Crystal; Space group; System; Method; Remark; Result
ilmenite-type zinc metatitanate; -; Mg incorporated on the Ti sublattice, 1 of 8 replaced; TASK; -; "total spin moment ms of the cell 2 Bohr magnetons; largest local magnetic moment (spin contribution) 0.203 Bohr magnetons"
In2NP; P3m1, No. 156; Sn incorporated on the P sublattice (site 3 of 4), Sn doping level: 25%; r2SCAN+D3(BJ)-ATM; doubtful; "total spin moment ms of the cell 0.176 Bohr magnetons; largest local magnetic moment (spin contribution) 0.062 Bohr magnetons"
CuAlTe2; I-42d; Ta substituting for Al, 1 in 8; r2SCAN+rVV10; -; "total spin moment ms of the cell 2 Bohr magnetons; largest local magnetic moment (spin contribution) 1.292 Bohr magnetons"
Li2SiO3; Cmc21; B substituting for Si, 1 in 6; WC; -; "total spin moment ms of the cell 1 Bohr magnetons; largest local magnetic moment (spin contribution) 0.273 Bohr magnetons"
In3GaAl4N8; P3m1, No. 156; neutral Li in an interstitial position, 48-atom supercell; TASK; doubtful; "total spin moment ms of the cell 0.125 Bohr magnetons; largest local magnetic moment (spin contribution) 0.009 Bohr magnetons"
tetragonal ADA (H6AsNO4); -; C incorporated on the N sublattice, 1 of 4 replaced; EV93; -; total spin moment ms of the cell 0.995 Bohr magnetons
orthorhombic strontium hafnium oxide; Pnma, No. 62; Mn incorporated on the Hf sublattice, 1 of 8 replaced; r2SCAN+rVV10; -; "total spin moment ms of the cell 3 Bohr magnetons; largest local magnetic moment (spin contribution) 2.661 Bohr magnetons"
NiZnGeO4; Cmcm; F substituting for O (3-fold site), 12.5% F; GGA-PBEsol; "not the ground state; doubtful: the moment doesn't fit the electron count, so bands are partly filled on this k-mesh"; "total spin moment ms of the cell 3.316 Bohr magnetons; largest local magnetic moment (spin contribution) 1.429 Bohr magnetons"
ZrCl2I2; P2/c; neutral Cu interstitial, 30-atom cell; r2SCAN+D3(BJ); doubtful: the run may have ended in a false, metastable or unconverged electronic or spin state; "total spin moment ms of the cell 0.002 Bohr magnetons; largest local magnetic moment (spin contribution) 0.174 Bohr magnetons"
dicalcium stannate (Ca2SnO4); Pbam, No. 55; W incorporated on the Sn sublattice, 1 of 4 replaced; r²SCAN; doubtful; "total spin moment ms of the cell 0.000 Bohr magnetons; largest local magnetic moment (spin contribution) 0.012 Bohr magnetons"
Sr3Fe3Si2NbO14; P321, No. 150; Sb incorporated on the Si sublattice, 1 of 6 replaced; LDA; not the ground state; "total spin moment ms of the cell 44 Bohr magnetons; largest local magnetic moment (spin contribution) 3.873 Bohr magnetons"
Sn2PO4Cl; Ama2, No. 40; As incorporated on the O sublattice (site 3 of 3), 1 of 24 replaced; GGA-PBEsol; -; "total spin moment ms of the cell 1 Bohr magnetons; largest local magnetic moment (spin contribution) 0.261 Bohr magnetons"
K2B2S7; P-1, No. 2; Ba incorporated on the K sublattice, 1 of 8 replaced; vdW-DF2; -; "total spin moment ms of the cell 1.005 Bohr magnetons; largest local magnetic moment (spin contribution) 0.285 Bohr magnetons"
AgCrTiS4; P2, No. 3; neutral Cr-on-Ti antisite defect (site 1 of 2), 28-atom supercell; r²SCAN; doubtful: the moment doesn't fit the electron count, so bands are partly filled on this k-mesh; "total spin moment ms of the cell 14.15 Bohr magnetons; largest local magnetic moment (spin contribution) 2.846 Bohr magnetons"
indium monoantimonide (InSb); -; Ti incorporated on the In sublattice, 1 of 16 replaced; BEEF-vdW; doubtful: the moment doesn't fit the electron count, so bands are partly filled on this k-mesh; "total spin moment ms of the cell 0.750 Bohr magnetons; largest local magnetic moment (spin contribution) 0.748 Bohr magnetons"
Y3ScO6; Cmc21; neutral F interstitial, 40-atom cell; HLE17; -; "total spin moment ms of the cell 0.997 Bohr magnetons; largest local magnetic moment (spin contribution) 0.151 Bohr magnetons"
B-tantalum(V) oxide; C2/c, No. 15; Na incorporated on the Ta sublattice, 1 of 8 replaced; vdW-DF2; -; "total spin moment ms of the cell 4 Bohr magnetons; largest local magnetic moment (spin contribution) 1.268 Bohr magnetons"
potassium tantalum oxide (KTaO3); Pm-3m, No. 221; Nb incorporated on the K sublattice, 1 of 8 replaced; GGA-PBEsol; doubtful: the moment doesn't fit the electron count, so bands are partly filled on this k-mesh; "total spin moment ms of the cell 1.028 Bohr magnetons; largest local magnetic moment (spin contribution) 0.753 Bohr magnetons"
LiBaP; P-6m2, No. 187; neutral Li vacancy, 54-atom supercell; HSE; doubtful; total spin moment ms of the cell 1 Bohr magnetons
Mg25Mn2Se27; R3m; far pair; GGA-PBEsol; -; "total spin moment ms of the cell 10 Bohr magnetons; largest local magnetic moment (spin contribution) 4.257 Bohr magnetons; pairwise interaction energy ΔE_int (positive = repulsive) -0.002 eV"
CaGaAlS4; C2/c, No. 15; Zn incorporated on the Ga sublattice, 1 of 6 replaced; LDA; doubtful; "total spin moment ms of the cell 0.475 Bohr magnetons; largest local magnetic moment (spin contribution) 0.111 Bohr magnetons"
H2MnOCl2; Pnma; P substituting for O, 12.5% P; DSH; -; "total spin moment ms of the cell 39 Bohr magnetons; largest local magnetic moment (spin contribution) 4.682 Bohr magnetons"
MgZnIn4O8; R3m, No. 160; Cd incorporated on the In sublattice (4-fold site), Cd doping level: 12.5%; r²SCAN; -; "total spin moment ms of the cell 1 Bohr magnetons; largest local magnetic moment (spin contribution) 0.148 Bohr magnetons"
MgScInS4; Imma, No. 74; As incorporated on the S sublattice (next to 1 In, 2 Mg and 1 Sc), 1 of 16 replaced; PBEsol+SOC; doubtful; "total spin moment ms of the cell 0.320 Bohr magnetons; largest local magnetic moment (spin contribution) 0.101 Bohr magnetons; largest absolute orbital contribution to an atom's magnetic moment 0.005 Bohr magnetons"
SrBiFeTiO6; R3; F substituting for O (next to 1 Fe and 1 Ti), 1 in 24; r2SCAN+rVV10; not the ground state; "total spin moment ms of the cell 19 Bohr magnetons; largest local magnetic moment (spin contribution) 3.979 Bohr magnetons"
nickel(II) aluminate (NiAl2O4); I4_1/amd, No. 141; Te incorporated on the Al sublattice, 1 of 8 replaced; HSE12s; -; "total spin moment ms of the cell 7 Bohr magnetons; largest local magnetic moment (spin contribution) 1.771 Bohr magnetons"
NiAs-type magnesium telluride; -; Ti incorporated on the Mg sublattice, 1 of 36 replaced; HSE; -; "total spin moment ms of the cell 2 Bohr magnetons; largest local magnetic moment (spin contribution) 1.538 Bohr magnetons"
delafossite copper(I) aluminate; R-3m, No. 166; Se incorporated on the Al sublattice, 1 of 7 replaced; r²SCAN; -; "total spin moment ms of the cell 1 Bohr magnetons; largest local magnetic moment (spin contribution) 0.361 Bohr magnetons"
TiMnCoGe; F-43m; neutral Co-on-Ge antisite, 32-atom cell; optPBE-vdW; doubtful: the moment doesn't fit the electron count, so bands are partly filled on this k-mesh; "total spin moment ms of the cell 4.778 Bohr magnetons; largest local magnetic moment (spin contribution) 1.835 Bohr magnetons"
Ba2BiTaO6; R-3; Ir substituting for Ta, 1 in 4; LDA; -; "total spin moment ms of the cell 2 Bohr magnetons; largest local magnetic moment (spin contribution) 1.063 Bohr magnetons"
3R-YCuO2; -; H incorporated on the O sublattice, 1 of 14 replaced; HSE; doubtful; "total spin moment ms of the cell 0.250 Bohr magnetons; largest local magnetic moment (spin contribution) 0.016 Bohr magnetons"
ilmenite-type ZnGeO3; R-3; Nb substituting for Ge, 25% Nb; PBEsol+U; doubtful: the moment doesn't fit the electron count, so bands are partly filled on this k-mesh; "total spin moment ms of the cell 0.640 Bohr magnetons; largest local magnetic moment (spin contribution) 0.242 Bohr magnetons"